DFT results

Calculations on tetragonal WSi2 (space group I4/mmm) with r2SCAN+SOC + Boltzmann transport (remark: the same calculation in r2SCAN missed its lab check) yield an electron-phonon resistivity at 673 K along [100] of 33.9 uOhm cm, a ρ<sub>c</sub>(673 K), phonon-limited of 22.7 uOhm cm and a phonon-limited electrical resistivity at 673 K, averaged over directions of 29.1 uOhm cm. With r2SCAN+SOC + Boltzmann transport, we obtain for D019 Al3Y (space group P63/mmc) (remark: the same calculation in r2SCAN missed its lab check) an electron-phonon resistivity at 673 K along [100] of 56.4 uOhm cm, a ρ<sub>c</sub>(673 K), phonon-limited of 23.4 uOhm cm and a phonon-limited electrical resistivity at 673 K, averaged over directions of 38.4 uOhm cm. Calculations on SrCu<sub>2</sub>Si<sub>2</sub> (space group I4/mmm) with RPBE + Boltzmann transport (remark: the same calculation in r2SCAN missed its lab check) yield an electron-phonon resistivity at 673 K along [100] of 30.5 uOhm cm, a ρ<sub>c</sub>(673 K), phonon-limited of 19.1 uOhm cm and a phonon-limited electrical resistivity at 673 K, averaged over directions of 25.4 uOhm cm. Calculations on face-centered tetragonal In with r2SCAN + Boltzmann transport yield an electron-phonon resistivity at 673 K along [100] of 22.6 uOhm cm, a ρ<sub>c</sub>(673 K), phonon-limited of 24.2 uOhm cm and a phonon-limited electrical resistivity at 673 K, averaged over directions of 23.1 uOhm cm. With RPBE + Boltzmann transport, we obtain for β1-NiZn (space group P4/mmm) (remark: the same calculation in r2SCAN missed its lab check) an electron-phonon resistivity at 673 K along [100] of 13.6 uOhm cm, a ρ<sub>c</sub>(673 K), phonon-limited of 6.55 uOhm cm and a phonon-limited electrical resistivity at 673 K, averaged over directions of 9.99 uOhm cm. With r2SCAN + Boltzmann transport, we obtain for ZrNi<sub>2</sub>Si<sub>2</sub> (space group I4/mmm) (remark: this method missed its lab check) an electron-phonon resistivity at 673 K along [100] of 38.8 uOhm cm, a ρ<sub>c</sub>(673 K), phonon-limited of 21.0 uOhm cm and a phonon-limited electrical resistivity at 673 K, averaged over directions of 30.3 uOhm cm. With PBEsol + Boltzmann transport, we obtain for CaPd5 (space group P6/mmm) (remark: the same calculation in r2SCAN missed its lab check) an electron-phonon resistivity at 673 K along [100] of 44.7 uOhm cm, a ρ<sub>c</sub>(673 K), phonon-limited of 33.5 uOhm cm and a phonon-limited electrical resistivity at 673 K, averaged over directions of 40.2 uOhm cm. Calculations on D022 TaPd<sub>3</sub> (space group I4/mmm) with r2SCAN+SOC + Boltzmann transport (remark: the same calculation in r2SCAN missed its lab check) yield an electron-phonon resistivity at 673 K along [100] of 22.0 uOhm cm, a ρ<sub>c</sub>(673 K), phonon-limited of 31.8 uOhm cm and a phonon-limited electrical resistivity at 673 K, averaged over directions of 24.5 uOhm cm. Calculations on hcp Ru with r2SCAN+SOC + Boltzmann transport yield an electron-phonon resistivity at 673 K along [100] of 17.6 uOhm cm, a ρ<sub>c</sub>(673 K), phonon-limited of 13.4 uOhm cm and a phonon-limited electrical resistivity at 673 K, averaged over directions of 15.9 uOhm cm. Calculations on FeB-type HfSi (space group Pnma) with r2SCAN + Boltzmann transport (remark: this method missed its lab check) yield an electron-phonon resistivity at 673 K along [100] of 46.4 uOhm cm, a phonon-limited electrical resistivity along b at 673 K of 42.9 uOhm cm, a ρ<sub>c</sub>(673 K), phonon-limited of 45.5 uOhm cm and a phonon-limited electrical resistivity at 673 K, averaged over directions of 44.9 uOhm cm. Calculations on B19 WIr (space group Pmma) with r2SCAN + Boltzmann transport (remark: this method missed its lab check) yield an electron-phonon resistivity at 673 K along [100] of 26.9 uOhm cm, a phonon-limited electrical resistivity along b at 673 K of 26.7 uOhm cm, a ρ<sub>c</sub>(673 K), phonon-limited of 27.1 uOhm cm and a phonon-limited electrical resistivity at 673 K, averaged over directions of 26.9 uOhm cm. With r2SCAN+SOC + Boltzmann transport, we obtain for Al<sub>6</sub>Re (space group Cmcm) (remark: the same calculation in r2SCAN missed its lab check) an electron-phonon resistivity at 673 K along [100] of 188 uOhm cm, a phonon-limited electrical resistivity along b at 673 K of 101 uOhm cm, a ρ<sub>c</sub>(673 K), phonon-limited of 112 uOhm cm and a phonon-limited electrical resistivity at 673 K, averaged over directions of 124 uOhm cm. With r2SCAN + Boltzmann transport, we obtain for Pd<sub>5</sub>ZnP (space group P4/mmm) (remark: this method missed its lab check) an electron-phonon resistivity at 673 K along [100] of 31.7 uOhm cm, a ρ<sub>c</sub>(673 K), phonon-limited of 25.9 uOhm cm and a phonon-limited electrical resistivity at 673 K, averaged over directions of 29.5 uOhm cm. Calculations on CrB-type YSi with PBEsol + Boltzmann transport (remark: the same calculation in r2SCAN missed its lab check) yield an electron-phonon resistivity at 673 K along [100] of 163 uOhm cm, a phonon-limited electrical resistivity along b at 673 K of 86.6 uOhm cm, a ρ<sub>c</sub>(673 K), phonon-limited of 27.5 uOhm cm and a phonon-limited electrical resistivity at 673 K, averaged over directions of 55.6 uOhm cm. Calculations on CrB-type VB with r2SCAN + Boltzmann transport (remark: this method missed its lab check) yield an electron-phonon resistivity at 673 K along [100] of 37.8 uOhm cm, a phonon-limited electrical resistivity along b at 673 K of 25.6 uOhm cm, a ρ<sub>c</sub>(673 K), phonon-limited of 25.6 uOhm cm and a phonon-limited electrical resistivity at 673 K, averaged over directions of 28.7 uOhm cm. With r2SCAN+SOC + Boltzmann transport, we obtain for D022 Al<sub>3</sub>Ta (Al3Ti-type structure) (remark: the same calculation in r2SCAN missed its lab check) an electron-phonon resistivity at 673 K along [100] of 61.2 uOhm cm, a ρ<sub>c</sub>(673 K), phonon-limited of 63.1 uOhm cm and a phonon-limited electrical resistivity at 673 K, averaged over directions of 61.8 uOhm cm. With RPBE + Boltzmann transport, we obtain for MgNiGe (space group Pnma) (remark: the same calculation in r2SCAN missed its lab check) an electron-phonon resistivity at 673 K along [100] of 79.4 uOhm cm, a phonon-limited electrical resistivity along b at 673 K of 33.5 uOhm cm, a ρ<sub>c</sub>(673 K), phonon-limited of 45.5 uOhm cm and a phonon-limited electrical resistivity at 673 K, averaged over directions of 46.6 uOhm cm. With r2SCAN + Boltzmann transport, we obtain for breithauptite (NiSb) (remark: this method missed its lab check) an electron-phonon resistivity at 673 K along [100] of 18.5 uOhm cm, a ρ<sub>c</sub>(673 K), phonon-limited of 23.9 uOhm cm and a phonon-limited electrical resistivity at 673 K, averaged over directions of 20.0 uOhm cm. With RPBE + Boltzmann transport, we obtain for LuOs<sub>2</sub>Si<sub>2</sub> (space group I4/mmm) (remark: the same calculation in r2SCAN missed its lab check) an electron-phonon resistivity at 673 K along [100] of 52.9 uOhm cm, a ρ<sub>c</sub>(673 K), phonon-limited of 43.5 uOhm cm and a phonon-limited electrical resistivity at 673 K, averaged over directions of 49.3 uOhm cm. Calculations on hcp Zn (space group P6<sub>3</sub>/mmc) with PBEsol + Boltzmann transport yield an electron-phonon resistivity at 673 K along [100] of 12.1 uOhm cm, a ρ<sub>c</sub>(673 K), phonon-limited of 13.5 uOhm cm and a phonon-limited electrical resistivity at 673 K, averaged over directions of 12.5 uOhm cm. Calculations on MgPd<sub>5</sub>P (space group P4/mmm) with r2SCAN+SOC + Boltzmann transport (remark: the same calculation in r2SCAN missed its lab check) yield an electron-phonon resistivity at 673 K along [100] of 30.7 uOhm cm, a ρ<sub>c</sub>(673 K), phonon-limited of 21.0 uOhm cm and a phonon-limited electrical resistivity at 673 K, averaged over directions of 26.6 uOhm cm. With r2SCAN+SOC + Boltzmann transport, we obtain for MoIr3 (space group P63/mmc) (remark: the same calculation in r2SCAN missed its lab check) an electron-phonon resistivity at 673 K along [100] of 42.5 uOhm cm, a ρ<sub>c</sub>(673 K), phonon-limited of 39.6 uOhm cm and a phonon-limited electrical resistivity at 673 K, averaged over directions of 41.5 uOhm cm. Calculations on Zr<sub>4</sub>Al<sub>3</sub> (space group P6/mmm) with PBEsol + Boltzmann transport (remark: the same calculation in r2SCAN missed its lab check) yield an electron-phonon resistivity at 673 K along [100] of 79.8 uOhm cm, a ρ<sub>c</sub>(673 K), phonon-limited of 40.1 uOhm cm and a phonon-limited electrical resistivity at 673 K, averaged over directions of 60.0 uOhm cm. Calculations on CrB-type MoB with r2SCAN + Boltzmann transport (remark: this method missed its lab check) yield an electron-phonon resistivity at 673 K along [100] of 41.5 uOhm cm, a phonon-limited electrical resistivity along b at 673 K of 32.4 uOhm cm, a ρ<sub>c</sub>(673 K), phonon-limited of 27.1 uOhm cm and a phonon-limited electrical resistivity at 673 K, averaged over directions of 32.6 uOhm cm.